Compound	Symmetry	Case	Theory	Remark	Result
rhombohedral bismuth ferrite	-	point defect Au_{Fe}, 1-in-8 replacement	TASK	-	total spin magnetic moment of the cell 3 Bohr magnetons; maximum spin magnetic moment on a single atom 4.126 Bohr magnetons
(10-10)-oriented trigonal BaMg2FeH8 surface	P-3m1, No. 164	11.7 Å thick layer	HSE06	-	electron affinity χ 1.61 eV
V5W4Ru	-	(101) slab, thickness ≈ 9 Å, indexed as {510} in the underlying cubic cell, Ta substituted for the outermost V	LDA	-	mean density of states in a window of roughly ±0.2 eV centred on E_F 0.928 states/eV per atom
CsNaHgTe2	I-4m2	(100) surface, 7.1 Å film	HSE06	-	ionisation energy 4.42 eV
La2PdAl2	C2/m	(110) surface, 8.4 Å film	r²SCAN+SOC	-	theoretical bandgap energy 0.00 eV
Cd6S2Se3Te	P31m	(10-10) surface, 19.3 Å film	HSE06	-	electron affinity χ 4.18 eV
tetragonal Ti2Si	I4/mcm, No. 140	-	PET-MAD-S 1.6 (machine-learned potential)	-	mean atomic volume 15.6 Å³/atom
AgInSe2O8	C2/m	F substituting for O (site 2 of 3), 1 in 32	HSE06	-	cell parameter a 8.645 Å; unit-cell parameter b 5.590 Å; c 7.551 Å; average distance from the dopant site to its nearest neighbor 1.938 Å; relative change in mean atomic volume -2.584 %
manganese aluminum	-	(100) slab, ca. 8 Å thick, in the ordered crystal's own setting, outermost Al sites occupied by Ga	optB86b-vdW+SOC	-	work function Φ 4.79 eV
HgGa2S2Se2	C2	neutral Ga vacancy (site 2 of 2), 35-atom cell	HSEsol	-	theoretical electronic gap between occupied and empty levels 1.135 eV; total spin magnetic moment of the cell 1 Bohr magnetons; maximum spin magnetic moment on a single atom 0.332 Bohr magnetons
hexagonal BaZnPb	P6_3/mmc, No. 194	-	SCAN	-	theoretical electronic gap between occupied and empty levels 0.000 eV
(110)-oriented orthorhombic strontium carbonate surface	Ama2, No. 40	10.7 Å thick layer	LDA	-	electron affinity χ 1.03 eV
monoclinic Y3Pd8Au	Cm, No. 8	point defect Ag_{Pd} (site 4 of 4), 1-in-24 replacement	PBEsol	doubtful: the cells may differ in a second way, such as a distortion that only some of them made, so their differences needn't come from the stated change	mean density of states in a window of roughly ±0.4 eV centred on E_F 0.480 states/eV per atom
monoclinic NiSe6F2	C2/m, No. 12	-	HSE06	-	theoretical bandgap energy 1.85 eV
(110)-oriented tetragonal Hf4NbC2N3 surface	I4mm, No. 107	9.0 Å thick layer	HSE06	-	theoretical bandgap energy 0.00 eV
ScAu4	I4/m	(001) surface, 6.0 Å film	HSE03	doubtful	mean density of states in a window of roughly ±0.2 eV centred on E_F 0.355 states/eV per atom
(110)-oriented half-Heusler NiMnSb surface	F-43m, No. 216	10.3 Å thick layer	PBEsol	-	net magnetic moment μ 1.33 μ_B/atom
rhombohedral Sc4Ir3	R-3m, No. 166	-	SG4	-	mean density of states in a window of roughly ±0.4 eV centred on E_F 0.509 states/eV per atom
lithium niobate-type magnesium titanate	-	point defect In_{Mg}, 1-in-8 replacement	PBEsol+U	-	total spin magnetic moment of the cell 1 Bohr magnetons; maximum spin magnetic moment on a single atom 0.182 Bohr magnetons
monoclinic Sn3Si13	Pm, No. 6	point defect Ga_{Sn} (site 2 of 3), 1-in-6 replacement	HSE06	doubtful: it includes the strain energy of another functional's geometry	energy of substitution -0.09 eV
orthorhombic CaScHf2N4	Imma, No. 74	point defect V_{N}[0] (next to 2 Ca, 3 Hf and 1 Sc), 32 atoms/cell	r²SCAN+SOC	-	mean density of states in a window of roughly ±0.4 eV centred on E_F 0.188 states/eV per atom
(110)-oriented monoclinic Pd4AuSn surface	C2/m, No. 12	7.1 Å thick layer	r2SCAN	-	surface formation energy 1.50 J/m^2
(010)-oriented orthorhombic Pd3NiZn2 surface	Cmmm, No. 65	19.0 Å thick layer	HSE06	-	mean density of states in a window of roughly ±0.2 eV centred on E_F 0.223 states/eV per atom; maximum spin magnetic moment on a single atom 1.044 Bohr magnetons
(100)-oriented orthorhombic HfMoGe surface	Pnma, No. 62	3.5 Å thick layer	HSE06	doubtful: it includes the strain energy of another functional's geometry	surface formation energy 2.68 J/m^2
(110)-oriented orthorhombic Ga3N2P surface	Cmc2_1, No. 36	10.2 Å thick layer	PBEsol+D3	-	ionisation energy 5.66 eV
(010)-oriented orthorhombic InAuZrTe3 surface	Cmcm, No. 63	7.5 Å thick layer	PBEsol	-	mean density of states in a window of roughly ±0.2 eV centred on E_F 0.125 states/eV per atom
(10-10)-oriented hexagonal BaTiBi3 surface	P6_3/mmc, No. 194	6.5 Å thick layer	r2SCAN	-	⟨d_NN⟩ 3.055 Å; vertical distance between the film's topmost and bottommost nuclei 4.798 Å; shortest interatomic distance 2.883 Å
tetragonal cobalt digermanide	I4/mcm, No. 140	-	r2SCAN	-	formation energy from the elements 0.05 eV atom⁻¹
CuAuSn	I4/mmm	(100) surface, 4.1 Å film	LDA	doubtful	mean density of states in a window of roughly ±0.2 eV centred on E_F 0.419 states/eV per atom
FrAsH	C2/m	-	MS1	-	theoretical largest gap near E_F 0.850 eV; theoretical electronic gap between occupied and empty levels 0.850 eV
tetragonal MgZr12Al3	P4/mmm, No. 123	point defect In_{Al} (site 2 of 2), 1-in-6 replacement	HSE06	-	mean density of states in a window of roughly ±0.4 eV centred on E_F 0.698 states/eV per atom
trigonal RuRhCoAl	P3m1, No. 156	point defect N_{i}[0], 36 atoms/cell	PBEsol	-	mean density of states in a window of roughly ±0.4 eV centred on E_F 0.933 states/eV per atom; spin polarisation of the electronic states near the Fermi level -18.72 %; total spin magnetic moment of the cell 18.42 Bohr magnetons; maximum spin magnetic moment on a single atom 1.799 Bohr magnetons